At the PBEsol on rescaled r2SCAN geometries level, a free-standing (100) nanofilm (thickness 0.75 nm) of Ru-Al compound RuAl (Pm-3m, cubic) (5 atomic layers, Al-terminated on both sides, ordered F adlayer of 5.6 atoms/nm² on the top surface) shows a density of states at the Fermi energy per conductor atom of 0.362 states/(eV atom).
According to r2SCAN, a free-standing (111) nanofilm (thickness 0.61 nm) of CoSi2 (cobalt silicide) (Fm-3m, cubic) (slab of 6 atomic layers cleaved to leave Si 0.77 Å above the underlying Co plane on each face, upper face carrying an ordered array of 8.2 F adatoms per nm²) has a density of states at the Fermi energy per conductor atom of 0.211 states/(eV atom).
According to r2SCAN on PBEsol geometries, randomly placed interstitial N atoms in RhAl (Pm-3m) (11.8 per 100 lattice sites) (remark: a cell changed shape, which a film might not allow; not fully relaxed) has an electronic density of states at the Fermi energy, N(E_F) of 0.31 states/(eV atom).
According to PBEsol, C randomly substituted for Si in WSi2 (tungsten silicide) (I4/mmm, tetragonal) (5.8 defects per 100 lattice sites, i.e. 9% of the Si sublattice) (remark: many defects may have changed form on relaxing; some light atoms bonded to each other) has an electronic density of states at the Fermi energy, N(E_F) of 0.19 states/(eV atom).
At the LDA on PBEsol geometries level, randomly distributed O interstitials in Rh (Fm-3m, cubic) (12.0 defects per 100 lattice sites) shows an electronic density of states at the Fermi energy, N(E_F) of 1.3 states/(eV atom).
At the RPBE on rescaled r2SCAN geometries level, a free-standing 0.75 nm diameter [100] nanowire of Cu (Fm-3m) (14 atoms per repeat) shows an electronic density of states at the Fermi energy, N(E_F) of 0.468 states/(eV atom).
According to RPBE on rescaled r2SCAN geometries, a free-standing (010) nanofilm (thickness 0.67 nm) of NiSi (nickel silicide) (Pnma, orthorhombic) (slab of 4 atomic layers, ordered O adlayer (3.5 atoms/nm²) on the top surface) has a density of states at the Fermi energy per conductor atom of 0.370 states/(eV atom).
According to RPBE on rescaled r2SCAN geometries, a free-standing (0001) nanofilm (thickness 1.71 nm) of Ru (P63/mmc, hexagonal) (slab of 8 atomic layers, ordered N adlayer (7.9 atoms/nm²) on the top surface) has a density of states at the Fermi energy per conductor atom of 0.999 states/(eV atom).